Simulation summary

orthorhombic InSiAs (Imm2); r²SCAN+rVV10; quadrupole coupling size (As) 52.4 MHz; highest NQR line (As) 28.1 MHz
tetragonal CuMnIn2Te4 (I-42m); r²SCAN+rVV10; quadrupole coupling size (Mn) 21.5 MHz; highest NQR line (Mn) 6.44 MHz; field gradient Vzz (In) -1.70 ×10²¹ V/m²; field gradient's asymmetry (In) 0.00; quadrupole coupling size (In) 31.7 MHz; highest NQR line (In) 5.28 MHz
Rb2TcI4Br2 (C2/m); r²SCAN+rVV10; quadrupole coupling size (Tc) 7.33 MHz; highest NQR line (Tc) 1.20 MHz; field gradient Vzz (Br) 31.5 ×10²¹ V/m²; field gradient's asymmetry (Br) 0.02; quadrupole coupling size (Br) 235 MHz; highest NQR line (Br) 118 MHz
Sr2PdCu4Ge3 (P-4m2); r²SCAN; quadrupole coupling size (Pd) 86.6 MHz; highest NQR line (Pd) 26.0 MHz
monoclinic LuRuGa2 (P2_1/m); r²SCAN; quadrupole coupling size (Ru) 51.6 MHz; highest NQR line (Ru) 15.3 MHz; field gradient Vzz (Ga) 6.81 ×10²¹ V/m²; field gradient's asymmetry (Ga) 0.93; quadrupole coupling size (Ga) 28.2 MHz; highest NQR line (Ga) 16.0 MHz
tetragonal HfTi2Ag (P4/mmm); r²SCAN; quadrupole coupling size (Ti) 6.24 MHz; highest NQR line (Ti) 1.34 MHz; field gradient Vzz (Ag) -6.33 ×10²¹ V/m²; field gradient's asymmetry (Ag) 0.00
BaSr2CaIn4 (R-3m); r²SCAN; quadrupole coupling size (Sr) 6.05 MHz; highest NQR line (Sr) 1.01 MHz; field gradient Vzz (Ca) -0.42 ×10²¹ V/m²; field gradient's asymmetry (Ca) 0.00; quadrupole coupling size (Ca) 0.417 MHz; highest NQR line (Ca) 0.089 MHz
RbNaPuCl6 (P-31c); r²SCAN+U; quadrupole coupling size (Na) 0.446 MHz; highest NQR line (Na) 0.232 MHz; field gradient Vzz (Cl) 5.93 ×10²¹ V/m²; field gradient's asymmetry (Cl) 0.31; quadrupole coupling size (Cl) 11.7 MHz; highest NQR line (Cl) 5.95 MHz